Task: estimate the PBEsol (partly with r2SCAN force constants) + T-matrix and Boltzmann transport result for Na on C's site in 3C-SiC in F-43m (charge +2, 1 unpaired electron, Na relaxed off the site, no free-carrier scattering, 1e20 defects/cm³) (remark: the same calculation in r2SCAN missed its lab check on dopants that give free carriers; leaves out scattering by the defect's spin or reorientation; from a small supercell, whose images affect the defect strongly; rough, as an atom is too loosely held to be harmonic).
Answer: lattice thermal conductivity at 300 K with defect scattering from the mass difference only 441 W/m·K

Q: What does HSE06 (partly with r2SCAN force constants) + T-matrix and Boltzmann transport give for the point defect H_P in zincblende BP (defect charge +2, H in a relaxed off-site position, scattering by free carriers excluded, 1e20 defects per cm³) (remark: the same calculation in r2SCAN missed its lab check on dopants that give free carriers; from a small supercell, whose images affect the defect strongly)?
A: The lattice thermal conductivity at 300 K with defect scattering from the mass difference only is 359 W/m·K and the phonon thermal conductivity at 300 K with defect-induced force-constant changes but no mass difference is 127 W/m·K.

Task: estimate the HSE06 (partly with r2SCAN force constants) + T-matrix and Boltzmann transport result for the point defect Bᵢ in rhombohedral GaInZnO₄ in R3m, No. 160 (ordered approximant, net defect charge +3 e, 1×10²⁶ defects/m³, e-ph scattering omitted) (remark: the same calculation in r2SCAN missed its lab check on dopants that give free carriers; the defect's scattering is probably a little low; the real, disordered material conducts heat much less well).
Answer: 300 K lattice thermal conductivity k⊥c 16.0 W/m·K and c-axis lattice thermal conductivity κL at 300 K 11.0 W/m·K

Task: estimate the HSE06 (partly with r2SCAN force constants) + T-matrix and Boltzmann transport result for the point defect Feᵢ in wurtzite ZnO (defects with charge +3 and 5 unpaired electrons, no phonon scattering by free carriers, mean over crystal directions) (remark: the same calculation in r2SCAN missed its lab check on dopants that give free carriers; the defect's scattering is probably a little low; leaves out scattering by the defect's spin or reorientation).
Answer: κ_lat(300 K) at a defect concentration of 1×10¹⁷ cm⁻³ 53.9 W/m·K, kL (300 K, defect conc. 1e18 cm⁻³) 52.1 W/m·K, phonon thermal conductivity at 300 K and a defect density of 1 × 10¹⁹ cm⁻³ 42.7 W/m·K, κL at 300 K with 1 × 10²⁰ defects/cm³ 22.2 W/m·K and lattice thermal conductivity at 300 K for a defect concentration of 1 × 10²¹ cm⁻³ 7.44 W/m·K